First-principles data

At the HSE06 hybrid DFT level, rhombohedral BiInSe₃ in R3m, No. 160 shows a theoretical band gap of the monolayer of 1.72 eV.
According to HSE06 hybrid DFT, C8H5CuN2O2 in P21/c has a theoretical band gap of the monolayer of 2.05 eV.
According to HSE06 hybrid DFT, hexagonal GaSe in P6̄m2, No. 187 has a theoretical band gap of the monolayer of 2.98 eV.
At the r²SCAN+rVV10 level, rhombohedral PaHSe₂ in R3m, No. 160 shows a theoretical band gap of the monolayer of 1.61 eV, a theoretical Eg,dir (monolayer) of 1.78 eV and a theoretical monolayer band gap with spin-orbit coupling of 1.40 eV.
According to HSE06 hybrid DFT, rhombohedral SrGe₂P₂ in R3̄m, No. 166 has a theoretical band gap of the monolayer of 1.23 eV.
At the HSE06 hybrid DFT level, C5H9LiO2 in P21/c shows a theoretical band gap of the monolayer of 6.64 eV.
According to r²SCAN+rVV10, ZnPSeS2 in C2/m has a theoretical band gap of the monolayer of 2.41 eV and a theoretical Eg,dir (monolayer) of 2.60 eV.
According to HSE06 hybrid DFT, monoclinic InSbF₄ in P2₁/c, No. 14 has a theoretical band gap of the monolayer of 4.94 eV.
According to HSE06 hybrid DFT, YPSe4 in P-1 has a theoretical band gap of the monolayer of 2.39 eV.
According to HSE06 hybrid DFT, BaAuS6 in P-1 has a theoretical band gap of the monolayer of 0.37 eV.
At the HSE06 hybrid DFT level, orthorhombic Ir₂Se₂BrCl in Pmm2, No. 25 shows a theoretical band gap of the monolayer of 0.94 eV.
At the r²SCAN+rVV10 level, monoclinic RhIrTe₄ in P2/m, No. 10 shows a theoretical band gap of the monolayer of 0.00 eV.
At the r²SCAN+rVV10 level, monoclinic PtGeS₄ in P2/m, No. 10 shows a theoretical band gap of the monolayer of 1.43 eV, a theoretical Eg,dir (monolayer) of 1.94 eV and a theoretical monolayer band gap with spin-orbit coupling of 1.47 eV.
At the HSE06 hybrid DFT level, monoclinic Hf₂TiS₆ in C2/m, No. 12 shows a theoretical band gap of the monolayer of 1.46 eV.
According to HSE06 hybrid DFT, rhombohedral Mg₃HgBr₈ in R3̄m, No. 166 has a theoretical band gap of the monolayer of 3.25 eV.
At the HSE06 hybrid DFT level, FeC6N2H4Br2 in Pmc21 shows a theoretical band gap of the monolayer of 1.89 eV.
According to HSE06 hybrid DFT, HfTe5 in Cm has a theoretical band gap of the monolayer of 0.76 eV.
At the HSE06 hybrid DFT level, hexagonal MoSe₂ in P6₃/mmc, No. 194 shows a theoretical band gap of the monolayer of 1.91 eV.
According to HSE06 hybrid DFT, orthorhombic PtPS in Pbcn, No. 60 has a theoretical band gap of the monolayer of 2.79 eV.
At the r²SCAN+U+rVV10 level, orthorhombic CuMnO₂F₂ in Cmmm, No. 65 shows a theoretical band gap of the monolayer of 0.00 eV and a theoretical single-spin-channel gap of an isolated layer of 0.63 eV.
At the r²SCAN+rVV10 level, rhombohedral Na₂Sn(OH)₆ in R3̄, No. 148 shows a theoretical band gap of the monolayer of 4.73 eV, a theoretical Eg,dir (monolayer) of 4.76 eV and a theoretical monolayer band gap with spin-orbit coupling of 4.73 eV.
At the r²SCAN+rVV10 level, tetragonal BaSr₃Ni in I4mm, No. 107 shows a theoretical band gap of the monolayer of 0.00 eV.
According to HSE06 hybrid DFT, C14H9Cu2N5S2 in P21 has a theoretical band gap of the monolayer of 2.04 eV.
At the r²SCAN+rVV10 level, Pd2IrSe6 in C2/m shows a theoretical band gap of the monolayer of 0.00 eV.
According to HSE06 hybrid DFT, BaSn2O3 in Pca21 has a theoretical band gap of the monolayer of 2.84 eV.
At the HSE06 hybrid DFT level, tetragonal GdOBr in P4/nmm, No. 129 shows a theoretical band gap of the monolayer of 5.94 eV.
At the HSE06 hybrid DFT level, monoclinic MgGa₂Br₄ in C2/m, No. 12 shows a theoretical band gap of the monolayer of 3.29 eV.
According to r²SCAN+rVV10, orthorhombic HfNAt in Pmmn, No. 59 has a theoretical band gap of the monolayer of 1.58 eV and a theoretical monolayer band gap with spin-orbit coupling of 1.15 eV.
According to HSE06 hybrid DFT, trigonal UZr₂S₆ in P3̄1m, No. 162 has a theoretical band gap of the monolayer of 1.77 eV.
At the r²SCAN+rVV10 level, NiAlTe in R3m shows a theoretical band gap of the monolayer of 0.00 eV.
At the HSE06 hybrid DFT level, C8H4CaO4 in P21/c shows a theoretical band gap of the monolayer of 5.27 eV.
According to HSE06 hybrid DFT, monoclinic KHICl in Pm, No. 6 has a theoretical band gap of the monolayer of 5.35 eV.